[RPBE//rev-vdW-DF2] TaBr5 adsorbed on Si-terminated TaSi2(10-12) precovered with 7.9 Cl per nm², 1.53 nm² cell (remark: the same calculation in rev-vdW-DF2 missed its lab check on clean surfaces; the surface itself rearranges; the layer rearranges into a lower form than its reference; an adsorbed state may be short-lived; may include a further rebuilding of the surface; the clean surface was searched harder than the layer; it binds differently on the clean surface): change in adsorption energy relative to the clean surface (positive = weaker binding) = 0.73 eV
[HISS] wurtzite ZnO (space group P63mc), Ag on Zn's site next to a vacancy of Zn, net spin 1 μB at charge -2 and 0 μB at charge -3 (remark: the pair isn't bound at some charges; an unsure charge correction; this method missed its lab check): trap level Et − Ev (2−/3−) = 2.73 eV, trap depth Ec − Et (2−/3−) = 0.73 eV
[DFT-r2SCAN] amorphous multicomponent oxide with In, Ga and Zn cations in a mole ratio of 2:1:3, O atom (bonded to 1 In and 2 Ga; 2.87 Å from the defect) at an O vacancy holding one H (charge -1; as H on metal; the missing O was bonded to 1 Ga and 3 Zn; nearest metals Ga at 1.8 Å, Zn at 1.9 Å, Zn at 2.5 Å, Zn at 2.9 Å and Zn at 3.3 Å) (remark: not checked against measurements; a learned potential made the glass; it may ionize in a larger cell; metals trap two of the electrons, and in HSE06 such forms are almost never as stable as charge +1; without the cell's charged background, about 0.2 eV higher per unit of positive charge; with the core hole its sign may differ): O 1s binding energy shift without final-state effects, relative to the O average in the defect-free film = 0.19 eV, initial-state O 1s core-level binding energy shift relative to the same atom in the defect-free structure = 0.09 eV
[binary-encounter-Bethe (BEB) theory on G0W0 levels//ωB97X-D3(BJ)] gaseous TiCl(OMe)2, name: chlorodimethoxotitanium (remark: not checked against measurements): total electron-impact ionization cross section at 50 eV = 15.7 Å², total electron-impact ionization cross section at 70 eV = 16.8 Å², total electron-impact ionization cross section at 100 eV = 16.6 Å², total electron-impact ionization cross section at 200 eV = 13.5 Å², total electron-impact ionization cross section at 500 eV = 8.12 Å², total electron-impact ionization cross section at 1000 eV = 4.96 Å²
[r2SCAN+rVV10 with PBEsol's Born charges and ε∞] perovskite BaTiO3 with 1 Al for Ti and 1 interstitial H in 8 formula units, lowest arrangement found, stress-free, space group P1, pseudocubic axes a ≤ b ≤ c, single domain at 0 K and fixed strain (remark: this method missed its lab check; the cell is polar, so this may be a frozen ferroelectric's response): differential permittivity along a averaged over fields from −1 to +1 MV/cm = 135, dielectric polarisation induced along a by a 1 MV cm⁻¹ field in the lower-permittivity sense = 11.38 μC cm⁻², Wst (1 MV/cm, E ∥ a, stiffer sense) = 4.91 J/cm³, ΔPa at E = 1 MV/cm (softer polarity) = 12.31 μC cm⁻², volumetric energy density on charging to 1 MV cm⁻¹ in the dielectrically softer sense along a = 4.14 J/cm³
[r2SCAN on HSE06 geometries] anatase (TiO₂), Mn_Ti, charge -1, spin 2, about D2d symmetry: total spin population on the Mn atoms = 3.62 electrons, total spin population on the O atoms = 0.16 electrons, total spin population on the Ti atoms = 0.21 electrons
[DFT-r2SCAN] Ga₂O₃ in the amorphous phase, Ga atom (bonded to 4 O; to 5 O without the defect; 2.50 Å from the defect) at interstitial H (charge -1; as a hydroxyl; nearest metals Ga at 2.3 Å, Ga at 2.3 Å, Ga at 2.4 Å, Ga at 2.5 Å and Ga at 2.9 Å) (remark: not checked against measurements; a learned potential made the glass; metals trap two of the electrons; includes a lasting rearrangement of the glass; without the cell's charged background, about 0.2 eV higher per unit of positive charge; with the core hole its sign may differ): Ga 1s binding energy shift without final-state effects, relative to the Ga average in the defect-free film = 0.08 eV, initial-state Ga 1s core-level binding energy shift relative to the same atom in the defect-free structure = 0.21 eV
[ωB97X-D3(BJ)] the gas-phase protolysis MoH2Cp2 + (CH3)2NNH2 → MoH(CH3N(CH3)NH)Cp2 + H2: ΔSr(T = 298 K, P = 1 bar) = -59.5 J/(mol K), change in zero-point energy on reaction = -19.7 kJ/mol
[DD-PBE0 on HSE06 geometries] ZrSiO4 (space group I41/amd), vacancy of O, charge +1, spin 1/2, about Cs symmetry, nucleus: Zr with 7 O at 2.08 to 2.23 Å, 3.13 Å from the atom with the most spin (remark: this charge is never the stable one): quadrupole interaction constant eQV_zz/h for zirconium-91 = -40.8 MHz, Voronoi atomic spin population ρ = 0.046 electrons
[r2SCAN+rVV10] free-standing ZrO₂ slab (parent phase: monoclinic P21/c, orientation: (1̄11), cation layers: 6), bare, doped with 1 Ta for Zr and 1 N for O per 44 Å² cell, dopants in the second cation layer (remark: this method missed its lab check): energy of segregation from the centre of the film (negative if favourable) = -0.205 eV per Ta
[rev-vdW-DF2 with spin-orbit coupling] monolayer GaSe-type AlSe on a polar monolayer of α-In2Se3-type Ga2Se3, 1×1 on 1×1 cells, the polar layer strained to fit, the polar layer's dipole away from GaSe-type AlSe, which lies on its sixfold side (remark: not checked against measurements): valence band maximum with respect to the top-side vacuum level, at 0.25 of the Γ→K distance = -5.856 eV, wavefunction weight on layer 1 from the bottom at the valence band edge Ev = 34 %, wavefunction weight on layer 2 from the bottom at the valence band edge Ev = 66 %, CBM energy vs. the upper vacuum level (at 0.96 of Γ→M) = -4.934 eV, layer 1 character of the conduction-band minimum (bottom layer = 1) = 97 %, layer 2 character of the conduction-band minimum (bottom layer = 1) = 3 %
[HSE06 ΔSCF] SiO2 on the polar faces of Al0.25Ga0.75N, added O atom (bonded to 1 Al at 1.80 Å and 2 Ga at 1.90 to 1.92 Å; 1.1 Å into the Al0.25Ga0.75N from the interface at the N face (000-1) of Al0.25Ga0.75N) at an N dangling bond (backed by two Ga and one Al) with O in place of the N (charge 0; 1.1 Å into the Al0.25Ga0.75N from the interface at the N face (000-1) of Al0.25Ga0.75N) in a stack (remark: atoms' shifts narrowly missed their lab check; one small model of the interface; includes this model's interface dipole): ΔEB(O 1s) referenced to the average line position inside the a-SiO₂ layer without the defect = -0.19 eV
[rev-vdW-DF2] uncoated TiC(100) substrate, ordered monolayer of the carboxylic acid C7H6O2 (R-COOH → RCOO* + ½ H2, R = phenyl), 4.29 molecules per nm², 2 per cell (remark: this kind of calculation missed its lab check; such changes were mostly too negative): coating-induced work function change = -0.79 eV
[r2SCAN+rVV10 on rev-vdW-DF2 geometries] bare monoclinic HfO₂(001) substrate, ordered monolayer of the thiol C11H25NS (R-SH → RS* + H*, R = 11-aminoundecyl, H* on a surface anion), 2.53 molecules per nm², 2 per cell (remark: not checked against measurements; the surface may rebuild to a lower form): reaction energy per molecule relative to the uncoated surface and gas-phase molecules (negative = favorable) = -2.68 eV
[DFT-PBEsol] Nb (space group Im3̄m), randomly distributed N interstitials, 6.0 per 100 lattice sites: ρ = 8.56 g/cm3, volume change relative to the perfect crystal with the same number of lattice sites (uncertainty at least 0.5 percentage points) = 2.5 %
[r2SCAN+rVV10 on rescaled PBEsol geometries] Cu (space group Fm-3m), adsorbed atomic I on the (111) surface, unreconstructed, with the B step (close-packed, with a triangular microfacet), on the vicinal (332) surface with terraces 11.7 Å wide, one I per 7.6 Å of step, with I in the terrace's middle, in an fcc hollow, bonded to 3 Cu of the terrace (remark: not checked against measurements): energy relative to the most stable terrace site = 0.01 eV
[ωB97M-V/SMD//B3LYP-D4] first transition state in the aqueous oxidation of the Si-Ge bond of SiF3-Ge(SiH3)3 (a cluster model of SiGe) by peracetic acid, 3 further explicit waters, etchant at 1 mol/L, multistep oxidation; at this point: Si-O forms and H transfer: Wiberg bond index of the Si–Ge bond to the leaving group = 0.90, IAO net charge q(Si) of the central atom = 1.69 e, leaving Ge atom charge (IAO) = -0.37 e, Wiberg bond index of the forming Si–O bond = 0.28
[HISS] V_In near the HfO₂/In-terminated InAs(001) interface, 3.5 Å into the InAs from interface 2, the lower cation-terminated (001) face of InAs against HfO2, at a site bonded to 4 As (remark: one site in one model; one charge is only metastable; the defect moves or rebonds away from this site; the same calculation in HSE06 missed its lab check): ε(+1/0) − E_VBM, InAs = 1.14 eV
[G0W0@ωB97X-D3(BJ)//ωB97X-D3(BJ)] gaseous Ir(thd)(CO)2, name: dicarbonyl(2,2,6,6-tetramethyl-3,5-heptanedionato)iridium (remark: not checked against measurements): BE of occupied level 31 (levels counted from the highest, degeneracies grouped) = 19.8 eV, BE of occupied level 32 (levels counted from the highest, degeneracies grouped) = 21.2 eV, BE of occupied level 33 (levels counted from the highest, degeneracies grouped) = 22.5 eV, BE of occupied level 34 (levels counted from the highest, degeneracies grouped) = 23.9 eV, BE of occupied level 35 (levels counted from the highest, degeneracies grouped) = 26.0 eV, BE of occupied level 36 (levels counted from the highest, degeneracies grouped) = 31.8 eV
[r2SCAN with a full core hole] amorphous oxide of In and Ga in the atomic ratio 1:5, O atom (neighbours Ga at 1.89 Å (which has 4 O), Ga at 1.90 Å (4 O), Ga at 2.02 Å (4 O); 1.98 Å from the defect) at an O vacancy (charge 0; the missing O was bonded to 3 Ga; nearest metals Ga at 1.5 Å, Ga at 1.7 Å, Ga at 1.9 Å, Ga at 3.6 Å and Ga at 3.6 Å), 1 eV broadening, energy scale calibrated to ZnO's measured peak (remark: not checked against measurements; a learned potential made the glass): oxygen K-edge photoabsorption cross section at peak 1 of 4 = 0.78 Mb, O K-edge XAS peak cross-section (peak 2 of 4) = 0.79 Mb, O K-edge XANES intensity at the top of peak 3 of 4 (as a cross section) = 0.71 Mb, cross section at the 4th of 4 maxima in the O K-edge XANES = 0.74 Mb
[DFT-r2SCAN] amorphous multicomponent oxide with In, Ga and Zn cations in a mole ratio of 4:2:3, In atom (neighbours O at 2.04, 2.10 and 2.12 Å; nearest metal Ga at 3.12 Å; 1.94 Å from the defect) with the most spin in its sphere at an O vacancy holding one H (charge 0; as H on metal; the missing O was bonded to 2 In and 2 Zn; nearest metals In at 1.9 Å, Zn at 2.2 Å, In at 2.3 Å, Zn at 2.3 Å and In at 3.3 Å) (remark: not checked against measurements; a learned potential made the glass; this method's Ga and In couplings were 30 to 70% too small in two measured radicals; the isotropic part lacks core polarization; this form is never the stable one in HSE06): A_iso(¹¹⁵In) = 3520 MHz, principal ¹¹⁵In hyperfine coupling constant of least magnitude = 3435 MHz, intermediate-magnitude principal value of the ¹¹⁵In hyperfine tensor = 3436 MHz, ¹¹⁵In hyperfine coupling tensor principal component (largest in magnitude) = 3691 MHz
[optB86b-vdW] ZrS₂-supported SnSSe layer (S-Sn-Se bottom to top) under the AbC AcB → AbC BaC sliding transition, sites lettered from the bottom, anions in capitals, strained to a common lattice (remark: not checked against measurements; sensitive to the choice of valence shells): interlayer adhesion energy in AbC AcB stacking = 20.61 meV/Å^2, ΔE_slide out of the AbC AcB stacking configuration = 19.86 meV per unit cell, ΔEb/A for sliding out of AbC AcB stacking = 1.675 meV/Å^2, ΔE_slide out of the AbC BaC stacking configuration = 9.53 meV per unit cell, maximum interlayer shear stress for sliding out of AbC AcB stacking = 364 MPa
[r2SCAN on r2SCAN+rVV10 geometries] bare GaN (101̄0) substrate, intact adsorbed Mo(CO)6, coverage 1.01 per nm²: E_vac(with adsorbate) − E_vac(without adsorbate) = -0.29 eV
[DD-r2SCAN] cubic Y2O3 (space group Ia-3), Cu on Y's site, on the Y site with 6 O neighbours at a mean 2.28 Å, net spin 2 μB at charge +2 and 1 μB at charge +1 (remark: the same atoms are lower as another defect; such values missed their lab check): vertical emission energy for recombination of a conduction band electron with the defect in charge state +2 = 4.33 eV
[LAK on r2SCAN geometries] InGaZnO₄ in the amorphous phase, Ga atom (bonded to 4 O; 3.28 Å from the defect) at an O vacancy holding one H (charge -1; as H on metal; the missing O was bonded to 2 Ga and 1 Zn; nearest metals Ga at 1.4 Å, Zn at 1.9 Å, Ga at 2.3 Å, Ga at 3.0 Å and Zn at 3.4 Å) (remark: such values missed their lab check; a learned potential made the glass; it may ionize in a larger cell; metals trap two of the electrons, and in HSE06 such forms are almost never as stable as charge +1): nuclear quadrupole coupling constant C_Q of ⁷¹Ga = -10.9 MHz
[RPBE//r2SCAN+rVV10] adsorbate-free MgO(100), ligand transfer O* + SiF4 → O-SiF3* + F*, which hands F to a top Mg atom (originally bonded to 5 O), 1.41 nm² cell (remark: not checked against measurements; includes a rearrangement of the surface): E(product) − E(separated reactants) = 0.76 eV
[r2SCAN-D4//ωB97X-D3(BJ)] the gas-phase protolysis GaF3 + HN(CH3)2 → Ga(N(CH3)2)F2 + HF: enthalpy of reaction at 298 K = 23.6 kJ/mol
[DD-PBE0 on HSE06 geometries] AlN, Ca_Al–Ga_Al complex, charge +1, spin 1, about C1 symmetry, nucleus: Ga with 4 N at 1.92 to 1.95 Å, part of the defect, 1.95 Å from the atom with the most spin (remark: the isotropic part lacks core polarization): A_iso(⁶⁹Ga) = -43.6 MHz, ⁶⁹Ga anisotropic hyperfine parameter b (A∥ = a + 2b) = 0.95 MHz
[HSE06 ΔSCF] SiO₂/Si(001) (model 3), Si atom (bonded to 1 S at 2.15 Å and 3 Si at 2.30 to 2.36 Å; bonded to the added S; 0.9 Å into the Si from the interface) at a Si dangling bond (backed by three Si, a centre of the Pb family) with added SH (charge 0; 0.3 Å into the amorphous SiO2 from the interface) in a stack (remark: atoms' shifts narrowly missed their lab check; one small model of the interface; the frozen core made Si's shifts 12% too large in test molecules): change in the same atom's Si 2p binding energy on introducing the defect = 0.33 eV
[DFT-r2SCAN] amorphous multicomponent oxide with In, Ga and Zn cations in a mole ratio of 1:4:1, Ga atom (bonded to 4 O; 3.57 Å from the defect) at an O vacancy (charge 0; the missing O was bonded to 1 In, 1 Ga and 1 Zn; nearest metals Ga at 1.5 Å, In at 1.8 Å, Zn at 2.5 Å, Ga at 3.3 Å and Ga at 3.5 Å) (remark: such values missed their lab check; a learned potential made the glass): nuclear quadrupole coupling constant C_Q of ⁷¹Ga = 27.1 MHz, asymmetry parameter η of the electric field gradient tensor = 0.59
[rev-vdW-DF2] single Hf atom adsorbed on the pristine β-Mo₂N(001) surface (remark: the same calculation in r2SCAN+rVV10 missed its lab check on barriers): hopping diffusion barrier E_hop along the lowest-barrier direction = 0.718 eV
[r2SCAN+rVV10//rev-vdW-DF2] reaction Ni(cyclo[C(CHCH3)CHCHCHCH])(EtCp)* → Ni(EtCp)* + cyclo[C(CHCH3)CHCHCHCH]* on Al-terminated NiAl(100) (remark: the same calculation in rev-vdW-DF2 missed its lab check; a bond is so stretched that an adsorbate may be little more than its pieces): activation energy from the adsorbed reactant = 0.72 eV